Calculated properties

PET-OMat-S (machine-learned potential) gives PtNiGe2 (Pm) (-1.2% biaxial strain in the (100) plane) an atomic volume of 15.2 Å³/atom.

r2SCAN+rVV10 predicts that ordered BiAlTe1.5S1.5 (Pm) has an E_f of -0.51 eV atom⁻¹.

WC gives LiZr2Mo (P4/mmm) (remark: doubtful: it includes the strain energy of another functional's geometry) an E_f of 0.10 eV atom⁻¹.

MACE-MPA-0 (machine-learned potential) predicts that Mn3CrCoGe3 (P6322) has an atomic volume of 13.5 Å³/atom.

DFT-HSE06 predicts that CsKLaBiS4 (P2/m) has an atomic volume of 30.3 Å³/atom.

Measurements on SnSe (Pnma) find a formation enthalpy of -88.7 kJ/mol (298.15 K). DFT-r2SCAN predicts that tin selenide (SnSe) (P63mc) has an E_f of -0.27 eV atom⁻¹.

r2SCAN+SOC predicts that Sr2Cu2O5 (Pbam) (+2.4% uniaxial strain along [100]) has a computed band gap of 0.00 eV.

DFT (LDA) gives Pb2CdBeS4 (P3m1) (remark: doubtful: it includes the strain energy of another functional's geometry) an E_f of -0.50 eV atom⁻¹.

DFT-PBEsol gives zinc-blende beryllium selenide a me* of 0.34 m_e.

PET-OMat-S (machine-learned potential) predicts that ZnTi2Te4 (C2/m) has a wavenumber of the lowest-lying optical phonon at the Brillouin zone centre (negative if imaginary) of 48.51 cm⁻¹.

DFT-r2SCAN gives Ag3AlS4 (Amm2) an atomic volume of 21.9 Å³/atom.

DFT-PBEsol gives W4Mn3 (R-3m) a polycrystalline shear wave velocity of 2.739 km/s and a θD from elastic constants of 380.6 K.

DFT-HSE06 gives Mn2NiO8 (P-3) (spins up-up-down) a net magnetic moment μ of 0.06 μB per atom.

vdW-DF-C09 gives KNiO6I (P312) (-1.2% uniaxial strain along [0001]) a me* of 2.56 m_e.

MACE-MPA-0 (machine-learned potential) predicts that Al5P2As2Sb (C2) (on the lattice of Ga5P2As2Sb) has a modulus of rigidity (Hill average) of 37.38 GPa, a VRH Young's modulus of 96.50 GPa, a Poisson's ratio (Voigt–Reuss–Hill average) of 0.291, a longitudinal sound velocity vl (polycrystalline) of 6.184 km/s, a polycrystalline shear wave velocity of 3.358 km/s and a θD from elastic constants of 389.6 K.

rev-vdW-DF2 gives MnPtSe4 (C2/m) a net magnetic moment μ of 0.45 μB per atom.